Simulation summary

r²SCAN+rVV10 predicts that MoW2Se4S2 in P3m1 has an electron effective mass in the ab plane of 0.41 m₀.
r²SCAN+U predicts that Fe2SrO4 in P2_1/m has an electron effective mass along [100] of 0.89 m₀.
r²SCAN+U gives MoGdRa2O6 in I4/mmm an electron effective mass in the ab plane of 1.1 m₀ and an electron effective mass along the c axis of 0.53 m₀.
r²SCAN+rVV10 predicts that (NH4)2Si(NH3)S3·2NH3 in P-1 has a m_e* (21° from [110]) of 0.36 m₀, a m_e* (22° from [1−11]) of 0.41 m₀ and a m_e* (6° from [1−1−1]) of 0.49 m₀.
r²SCAN+U predicts that V5Pb2O12 in P2/c has a conduction-band effective mass 24° off the bc-plane normal of 3.7 m₀, a m_e* (8° from [10−1]) of 33 m₀ and an effective electron mass in the b direction of 49 m₀.
r²SCAN+rVV10 predicts that BeBa2P2 in Ibam has an electron effective mass along the c axis of 0.18 m₀, an electron effective mass along [100] of 0.70 m₀ and an effective electron mass in the b direction of 0.94 m₀.
r²SCAN predicts that Zn2Cu2Ca3P4 in P-3m1 has an electron effective mass in the ab plane of 0.72 m₀ and an electron effective mass along the c axis of 0.74 m₀.
r²SCAN+rVV10 gives CdRbCl2F in P4/mmm an electron effective mass in the ab plane of 0.31 m₀ and an electron effective mass along the c axis of 0.44 m₀.
r²SCAN+rVV10 predicts that MgCl2·4H2O in Pbcn has an effective electron mass in the b direction of 0.42 m₀, an electron effective mass along the c axis of 0.44 m₀ and an electron effective mass along [100] of 0.48 m₀.
r²SCAN gives TlInO2 in R-3m an electron effective mass in the ab plane of 0.25 m₀ and an electron effective mass along the c axis of 0.33 m₀.
r²SCAN+rVV10 gives PuIClF in R3m an electron effective mass in the ab plane of 32 m₀.
r²SCAN+rVV10 predicts that Cs3Er2I9 in P63/mmc has an electron effective mass in the ab plane of 0.80 m₀ and an electron effective mass along the c axis of 0.91 m₀.
r²SCAN+rVV10 gives ZrGeTeSe3 in Cmc21 an electron effective mass along [100] of 0.38 m₀, an electron effective mass along the c axis of 1.4 m₀ and an effective electron mass in the b direction of 1.6 m₀.
r²SCAN gives K2RhO3 in P63/mcm an electron effective mass along the c axis of 5.1 m₀.
r²SCAN predicts that ZrInAgS4 in Imma has an effective electron mass in the b direction of 0.34 m₀, an electron effective mass along the c axis of 0.51 m₀ and an electron effective mass along [100] of 0.58 m₀.
r²SCAN gives orthorhombic CaSiN2 an electron effective mass along the c axis of 1.6 m₀, an electron effective mass along [100] of 1.8 m₀ and an effective electron mass in the b direction of 4.5 m₀.
r²SCAN+rVV10 predicts that Au2K2P2Se6 in C2/m has an effective electron mass in the b direction of 0.20 m₀, a m_e* (8° from [10−1]) of 0.48 m₀ and a m_e* (16° from [101]) of 0.72 m₀.
r²SCAN predicts that NbSb3P6O24 in R3 has an electron effective mass in the ab plane of 0.74 m₀ and an electron effective mass along the c axis of 0.86 m₀.
r²SCAN+rVV10 predicts that C14H30N2O14 in P-1 has an electron m* at 6° relative to the c axis of 3.8 m₀ and a conduction-band effective mass 7° off the bc-plane normal of 14 m₀.
r²SCAN predicts that NbTi8AlCa10Si10O50 in P-1 has an effective mass of electrons at an angle of 4° to the crystallographic b axis of 0.77 m₀ and a conduction-band effective mass 9° off the bc-plane normal of 9.7 m₀.
r²SCAN+rVV10 predicts that CsAg2InCl6 in R3 has an electron effective mass in the ab plane of 0.40 m₀ and an electron effective mass along the c axis of 0.52 m₀.
r²SCAN predicts that LiAsSeS in Pm has an effective electron mass in the b direction of 0.063 m₀, a m_e* (11° from [100]) of 0.24 m₀ and a conduction-band effective mass at 11° from the normal to the (001) plane of 0.87 m₀.
r²SCAN predicts that OsAcH5 in Cmcm has an electron effective mass along the c axis of 0.33 m₀, an electron effective mass along [100] of 2.9 m₀ and an effective electron mass in the b direction of 3.2 m₀.
r²SCAN+rVV10 gives CeBa2S4 in Pbam an electron effective mass along the c axis of 24 m₀.
r²SCAN predicts that Cr2ScAgO8 in I-4m2 has an electron effective mass in the ab plane of 1.4 m₀ and an electron effective mass along the c axis of 1.6 m₀.
r²SCAN gives PbAgF4 in I4/mcm an electron effective mass in the ab plane of 3.9 m₀ and an electron effective mass along the c axis of 2.0 m₀.
r²SCAN+rVV10 predicts that C12H10F3N3O in P-1 has a m_e* (2° from [101]) of 6.3 m₀ and an electron effective mass at 19° from the normal to the ac plane of 44 m₀.
r²SCAN+rVV10 predicts that PuScTl2Se4 in P2/m has an effective electron mass in the b direction of 9.0 m₀.
r²SCAN predicts that Ta2S3 in P6322 has an electron effective mass in the ab plane of 0.88 m₀ and an electron effective mass along the c axis of 0.50 m₀.
r²SCAN predicts that Ta2GdK2RbO8 in P-3m1 has an electron effective mass in the ab plane of 0.49 m₀ and an electron effective mass along the c axis of 0.67 m₀.
r²SCAN+rVV10 gives HfMnSe3 in Ama2 an electron effective mass along [100] of 0.30 m₀, an effective electron mass in the b direction of 2.9 m₀ and an electron effective mass along the c axis of 4.7 m₀.
r²SCAN gives Li2Ba3Si2 in Pbcm an electron effective mass along the c axis of 0.59 m₀, an electron effective mass along [100] of 0.75 m₀ and an effective electron mass in the b direction of 1.3 m₀.